At the r2SCAN with HSE06 band edges level, substitutional Cr on the Hf site in HfO<sub>2</sub> [P4<sub>2</sub>/nmc, #137] (Δμ<sub>i</sub> = 0 for all elements, relative to the elemental phases) (remark: not checked against measurements) shows a formation energy with the Fermi level at midgap of 5.23 eV and a stable charge state q at midgap E<sub>F</sub> of -1 e. According to PBEsol ΔSCF on r2SCAN+rVV10 geometries, an O atom (in a molecule with no bond to the surface; bonded to C; one of 6 alike) of intact adsorbed dicobalt hexacarbonyl tert-butylacetylene on amorphous SiO2 with 4.1 Si-CH3 per nm² (coverage 0.69 per nm²) (remark: not checked against measurements; one small patch, and a learned potential made the glass) has a core-level O 1s binding-energy shift (relative to O bonded to C in gaseous CCTBA) of -1.09 eV. According to RPBE on rev-vdW-DF2 geometries, one cadmium atom on free-standing monolayer 1H-TaS<sub>2</sub> with one tantalum vacancy (remark: the same calculation in r2SCAN+rVV10 missed its lab check) has a depth of the deepest binding site below the free-atom energy (positive if bound) of 1.84 eV and an energy relative to an adatom on the pristine sheet at its deepest site of -1.83 eV. At the HSE06 level, interstitial O atom in the vicinity of the a-HfO<sub>2</sub>/a-In<sub>3</sub>GaZn<sub>2</sub>O<sub>8</sub> interface (2.8 Å into the amorphous HfO2 from interface 1, bonded to 3 Hf + 1 O at charge +2, bonded to 3 Hf at charge -2, Fermi level at the VBM of amorphous In3GaZn2O8, against O2 molecules) (remark: one site in one model; the defect moves or rebonds away from this site; not checked against measurements) shows an E<sub>form</sub>(q = +2) of 1.31 eV, an E<sub>form</sub>(q = 0) of 0.75 eV and an E<sub>form</sub>(q = -1) of 2.11 eV. At the transition-state theory on optB88-vdW//r2SCAN+rVV10 level, a full inhibitor layer of aniline (bound by aniline → aniline*) on fluorine-functionalized amorphous Al<sub>2</sub>O<sub>3</sub> at a coverage of 7.2 F/nm² (grafting density 0.9 molecules/nm², 1.11 nm² simulation cell) (remark: r2SCAN+rVV10 missed its lab check on layers' densities and losses; one more molecule would fit; one patch of a glass that a learned potential made; the slab has a lower form) shows a decadic logarithm of the molecular desorption rate constant in s⁻¹ at 150 °C of -5.1, a decadic logarithm of the molecular desorption rate constant in s⁻¹ at 250 °C of -0.6, a decadic logarithm of the molecular desorption rate constant in s⁻¹ at 350 °C of 2.4 and a decadic logarithm of the molecular desorption rate constant in s⁻¹ at 450 °C of 4.5. According to RPBE on rescaled r2SCAN geometries, the N–N interstitial–interstitial complex in Cu [Fm-3m, #225] (108-atom host supercell, solutes separated by 2.74 Å, 2 host atoms adjacent to both, 6 copper atoms around each nitrogen) (remark: not checked against measurements) has a binding energy of the complex (positive if association is favoured) of -0.244 eV. At the r2SCAN with HSE06 band edges level, substitutional P on the O site in ordered Hf<sub>0.5</sub>Zr<sub>0.5</sub>O<sub>2</sub> [P2<sub>1</sub>, #4] (ordered alloy, substitution at a 2a site surrounded by 2 zirconium, 1 hafnium and 1 oxygen atoms on average 2.21 Å away, atoms exchanged with the pure elemental phases) (remark: not checked against measurements) shows a formation energy with the Fermi level at midgap of 8.05 eV and a stable charge state q at midgap E<sub>F</sub> of 1 e. According to optB88-vdW//rev-vdW-DF2, the reaction Ru(dmbd)(CO)3* → Ru(dmbd)(CO)2* + CO* on Ru(0001) precovered with 1.3 dmbd per nm² (1.59 nm² cell, dmbd: 2,3-dimethylbutadiene) (remark: the same calculation in rev-vdW-DF2 missed its lab check on clean surfaces' barriers; a ligand is bound by another atom than usual) has an activation barrier relative to the adsorbed reactant of 0.10 eV. According to HSE06-D3(BJ)//r2SCAN+rVV10, the reaction GeH2(g) + H* → GeH3* (insertion in a surface bond) at a surface Si atom on Si(001)-(2×1)-H surface (2.36 nm² supercell) (remark: not checked against measurements) has an E<sub>ads</sub> before reaction (negative = bound) of -1.11 eV and an energy change on going from the separated reactants to the product of -2.32 eV. According to PBE0-D3(BJ), the gas-phase reaction ZrCp(OMe)3 → ZrCp(OMe)2 + OMe has a Zr-O bond length to the leaving ligand in the reactant of 1.936 Å, a summed Wiberg-Mayer bond order to the departing ligand of 0.96, a relaxed force constant of the dissociating bond of 325 N/m, a Σq_Bader over the atoms of the leaving ligand, reactant state of -0.66 e and a non-ZPE-corrected dissociation energy to fragments in their unrelaxed geometries of 476 kJ mol⁻¹. At the r2SCAN+rVV10 on rescaled rev-vdW-DF2 geometries level, substitutional W at the Si site 2.1 Å below the Sc-terminated ScSi(010) surface (axes c < a < b, W relaxes off the site) (remark: the same calculation in rev-vdW-DF2 missed its lab check on pure metals; a host atom moved far off its site; reference state: run without spin, though it may be magnetic) shows a segregation energy ΔE<sub>seg</sub> referenced to a like site 5.4 Å beneath the surface (negative values favour this site) of -0.58 eV. According to LDA, Mg-doped wurtzite BeO with Mg on 50% of cation sites (stress-free, Be<sub>24</sub>Mg<sub>24</sub>O<sub>48</sub> SQS supercell, one configuration) (remark: not checked against measurements) has a longitudinal wave velocity along the c axis at constant electric displacement of 9.08 km/s. According to transition-state theory with Eckart tunneling on ωB97M-V//ωB97X-D3(BJ), the protolytic elimination of HBr from BBr<sub>3</sub> + N<sub>2</sub>H<sub>4</sub> to form BBr<sub>2</sub>NHNH<sub>2</sub> in the gas phase (remark: this method missed its lab check on rates; overstated, as the saddle lies below the reactants) has a log10 per-collision reaction probability (HPL, 100 °C) of -2.6, a log10 per-collision reaction probability (HPL, 200 °C) of -3.1, a log10 per-collision reaction probability (HPL, 300 °C) of -3.4 and a log10 per-collision reaction probability (HPL, 400 °C) of -3.7. At the r2SCAN+rVV10 level, a single Cu adatom on Zn-substituted W(110) (Zn in 1/4 of the top layer) (remark: this method missed its lab check on metal adatoms; the added element's arrangement is assumed) shows an adatom adsorption energy, E<sub>ads</sub> = E(slab+atom) − E(slab) − E(atom) of -3.861 eV. According to optB88-vdW on rev-vdW-DF2 geometries, an ordered monolayer of the thiol C6H6S (R-SH → RS* + ½ H2, R = phenyl) on bare Pt(111) (4.28 molecules per nm², 2 per cell) (remark: not checked against measurements; noisy by about 0.05 eV) has a work function of the surface without the monolayer of 5.99 eV. At the ωB97M-V/C-PCM//B3LYP-D4 level, Si–N bond cleavage in Si(CH<sub>3</sub>)<sub>3</sub>-NHSiH<sub>3</sub> (a cluster model of SiCN) by OH⁻ in aqueous solution (3 extra explicit H2O, [etchant] = 1 M, associative pathway) (remark: this method missed its lab check) shows a Gibbs free energy of the reactant complex relative to the separated reactants at 25 °C of 30.8 kJ mol⁻¹, a Gibbs energy of activation Δ‡G for TS1 measured from the isolated reactants (formation of the Si-O bond, 25 °C) of 87.4 kJ mol⁻¹, a ΔG(INT) vs. separated reactants (adduct, 25 °C) of 81.5 kJ mol⁻¹, a G(TS2) − G(separated reactants) for Si–N bond breaking with H transfer at 25 °C of 95.0 kJ mol⁻¹ and a ΔG of the product complex vs. separated reactants (25 °C) of -12.8 kJ mol⁻¹.